At the HSE06 on r2SCAN geometries level, an O atom (bonded to 2 Ga and 1 Zn; 3.57 Å from the defect) at interstitial H (charge -1; as H on metal; nearest metals Ga at 1.6 Å, Zn at 1.9 Å, Zn at 2.6 Å, Ga at 2.7 Å and Ga at 3.1 Å) in amorphous oxide with a metal composition of In:Ga:Zn = 1:3:6 (remark: such values missed their lab check; a learned potential made the glass; usually not the lowest form at this charge) shows a C_Q(¹⁷O) of 3.90 MHz.

According to scalar-relativistic MP2, a two-atom system of uncharged Kr and Nb in free space (lowest-energy electronic solution found, classical scattering integral over the repulsive part of the pair potential, energy as E_CM) (remark: not checked against measurements) has a σ_m at 100 eV of 4.96 Å², a σ_m at 300 eV of 3.05 Å², a σ_m at 1000 eV of 1.59 Å² and a σ_m at 3000 eV of 0.835 Å².

According to r2SCAN+rVV10, Mg and Si co-doped wurtzite AlN (16.7% and 16.7% of cation sites, respectively) ((0001) film, in-plane biaxial strain +3%, a single quasi-random Al32Mg8Si8N48 configuration) (remark: not checked against measurements) has a basal-plane static dielectric constant at fixed strain of 8.80 and an ε_33^S (static) of 9.98.

At the GGA-PBEsol level, Hf on Si's site in β-Si3N4 (P63/m) (neutral) (remark: its small supercell probably lowers the symmetry) shows an on-site spring constant k_min of hafnium in the most compliant direction of 27.2 eV/Å², an intermediate principal on-site spring constant k_mid of hafnium of 35.1 eV/Å² and a largest eigenvalue of the on-site force-constant matrix of Hf of 41.8 eV/Å².

At the rev-vdW-DF2 level, an adlayer of acac on Ni/Si-terminated NiSi(111) (1.16 nm² cell, acac: acetylacetonate) (remark: lies above a mixture of thinner and denser layers in rev-vdW-DF2) shows a work function for an areal density of 3.5 adsorbates per nm² of 3.08 eV and an average Bader charge per adsorbate at a coverage of 3.5 nm⁻² of -1.55 e.

At the optB86b-vdW on r2SCAN geometries level, dissolved Pd in TiN (Fm-3m) (rich limits set by the pure elements or spontaneous vacancies, ignoring other compounds) (remark: the same calculation in r2SCAN missed its lab check) shows an activation energy for N-vacancy-mediated diffusion at equilibrium under Ti-rich conditions, referenced to the most stable site of 3.48 eV and an equilibrium activation energy for diffusion by the N vacancy mechanism, relative to its most stable site (N-rich limit) of 9.58 eV.

According to HSE06, boron substituting for tungsten (B_W) in tungsten trioxide (WO3) (No. 14) (remark: this charge state isn't settled) has a closest boron–oxygen distance, charge state +3 of 1.36 Å, a displacement of B from the lattice site in charge state +3 of 1.49 Å, a closest boron–oxygen distance, charge state +2 of 1.36 Å, a displacement of B from the lattice site in charge state +2 of 1.43 Å, a closest boron–oxygen distance, charge state 0 of 1.39 Å and a displacement of B from the lattice site in charge state 0 of 1.01 Å.

According to rev-vdW-DF2 with HSE06 band edges, As on Zr's site in ZrO2 (P42/nmc) (with the pure elements as reservoirs) (remark: not checked against measurements) has a defect formation enthalpy with the Fermi energy at midgap of 7.71 eV and a preferred defect charge q with the electron chemical potential at mid-gap of 1 e.

At the r2SCAN+rVV10 level, polar orthorhombic (Pca21) HfO2 with Y on 18.8% of the cation sites and compensating vacancies on 4.69% of the O sites (stress-free, one quasi-random Hf26Y6O61 cell) (remark: not checked against measurements; the polar phase is strongly distorted) shows a mean electronic dielectric constant of 4.54.

According to HSE06 on r2SCAN geometries, the 4H polytype of SiC (P6₃mc) with germanium substituted for 6.25% of its carbon atoms (3.0×10²¹ dopants per cm³) (charge-neutral periodic doping, hexagonal site bonded to 4 silicon atoms, cell fixed to the undoped r2SCAN lattice, dopant site symmetry 3m, no spin-orbit interaction) (remark: not checked against measurements; another form is close in energy, and other methods may prefer it) has a CBM shift upon doping, with host-core alignment of -0.041 eV, a fraction of spectral weight preserved at the conduction band edge of 95 % and a Ge character of the CBM of 5.4 %.

According to r²SCAN, the (031) twin boundary of monoclinic HfO2 (remark: from thin grains and few k-points, so it can be tenths of an eV off) has a highest occupied level relative to the bulk valence band maximum of 0.23 eV and a lowest empty level relative to the bulk CBM of -0.36 eV.

At the DD-r2SCAN level, Be on Ga's site in beta-Ga2O3 (C2/m) (in its lowest form at each charge) (remark: not checked against measurements) shows a lowest eigenvalue of the elastic dipole tensor in charge state -1, with the Fermi level at the VBM (positive for lattice expansion) of -9.9 eV, an elastic dipole tensor, middle principal component, q = -1, E_F at VBM, positive if the defect expands the lattice of -9.2 eV and an elastic dipole tensor, max. principal value (q = -1, E_F at VBM, > 0 for expansion) of -6.9 eV.

At the transition-state theory on r2SCAN+rVV10 level, the reaction F* + H* → HF (ligand's removal by adsorbed hydrogen; following HF → F* + H*) on clean Ir(111) (slab model with a 1.02 nm² lateral cell) (remark: not checked against measurements) shows a lg(k/s⁻¹), path start → TS, at 100 °C of 5.6, a lg(k/s⁻¹), path start → TS, at 200 °C of 7.1, a lg(k/s⁻¹), path start → TS, at 300 °C of 8.1 and a lg(k/s⁻¹), path start → TS, at 400 °C of 8.8.

According to r2SCAN+rVV10, tetragonal (P42/nmc) HfO2 with La on 12.5% of the cation sites, Ti on 6.25% of the cation sites and compensating vacancies on 3.12% of the O sites (stress-free, one quasi-random Hf26La4Ti2O62 cell) (remark: the tetragonal cell is distorted, and is tetragonal only on average) has a mean Born dynamical charge of La of 4.23 e, a mean Born dynamical charge of Hf of 5.21 e, a mean Born dynamical charge of Ti of 5.02 e and a mean Born dynamical charge of O of -2.62 e.

At the ωB97M-V/SMD//B3LYP-D4 with 12 explicit outer waters plus a DLPNO-CCSD(T) correction found without them level, the aqueous equilibrium [Cu(C3H4N2)(OH)] + C3H3N2⁻ ⇌ [Cu(C3H3N2)2]⁻ + H2O (ligand, in any protonation state: imidazole) (remark: the same calculation in ωB97M-V/SMD missed its lab check; the method's mean absolute error on like measurements is 2.3 log units) shows a base-10 logarithm of the binding constant K at 25 °C of 5.2.

At the HSE06 on r2SCAN+rVV10 geometries level, ferroelectric Pca21-phase Hf0.5Zr0.5O2 with uncompensated V_O (1.56% of O sites) (cell relaxed to zero stress, single Hf16Zr16O63 SQS, all units switched together through Pbcm, oxygen penetrating the cation planes) (remark: not checked against measurements) shows a polarization reversal barrier of 173.0 meV per formula unit.

According to scalar-relativistic MP2, a two-atom system of uncharged V and Y in free space (state: lowest found, energy reference: free atoms) (remark: not checked against measurements) has a two-body interaction energy at 0.35 Å separation of 4214.7 eV, a two-body interaction energy at 0.4 Å separation of 2895.1 eV, a two-body interaction energy at 0.45 Å separation of 2066.2 eV, a two-body interaction energy at 0.5 Å separation of 1519.5 eV, a two-body interaction energy at 0.6 Å separation of 867.2 eV and a two-body interaction energy at 0.7 Å separation of 516.6 eV.

According to ωB97M-V//ωB97X-D3(BJ), the gas-phase ion-pair formation e⁻ + SiMe(SiH3) → Si(SiH3)⁺ + CH3⁻ + e⁻ (remark: not checked against measurements) has an E_th (thermochemical, 0 K) of 10.56 eV.

According to scalar-relativistic r2SCAN, an isolated pair of neutral H and K atoms (lowest electronic state found, spin-unrestricted) has a twice the total spin projection (2S_z) at 0.05 Å of 0.00, a twice the total spin projection (2S_z) at 0.07 Å of 0.00, a twice the total spin projection (2S_z) at 0.2 Å of 2, a twice the total spin projection (2S_z) at 0.25 Å of 2, a twice the total spin projection (2S_z) at 0.4 Å of 0.00 and a twice the total spin projection (2S_z) at 0.45 Å of 0.00.

According to ωB97M-V/SMD//B3LYP-D4 with no outer waters, [In(NO3)2(H2O)4]⁺(aq) (octahedral, singlet, ligand bound by 2 O; ligand, in any protonation state: nitrate) has a highest occupied molecular orbital (HOMO) energy of -10.866 eV, an orbital energy of the possibly diffuse LUMO of 0.056 eV, an implicit-solvent free energy of solvation of -422.0 kJ/mol and a μ about the COM of 3.23 D.

At the DD-PBE0 on HSE06 geometries level, copper on a lattice site (Cu_C) in cubic diamond (carbon) (+1 charge state, spin-1, near-C_3v symmetry) shows a net unpaired spin on all carbon atoms combined of 1.60 electrons and a net unpaired spin on all copper atoms combined of 0.40 electrons.

At the rev-vdW-DF2 on r2SCAN+rVV10 geometries level, isolated Al atom on a suspended pristine 1T-PtS2 monolayer (remark: the same calculation in r2SCAN+rVV10 missed its lab check) shows an E_ads at the most favorable site, referenced to the isolated atom, positive for binding of 4.19 eV and an energy at the penetration transition state, referenced to the free atom of -1.69 eV.

At the r²SCAN level, S-doped SnO2 (P42/mnm, 2.08% of O sites substituted, 1.1×10²¹ cm⁻³) (periodic array of neutral dopants, at the undoped r2SCAN lattice, site symmetry m, no spin-orbit coupling) (remark: not checked against measurements; another form is close in energy, and other methods may prefer it) shows a free carriers per dopant in the host bands of 0.00.

According to r2SCAN+rVV10//rev-vdW-DF2, the reaction SiClF3* → SiClF2* + F* on Si/Ti-terminated C54-TiSi2(131) (axes a < b < c) (remark: not checked against measurements) has a reaction energy for separately adsorbed reactants and products of -1.79 eV.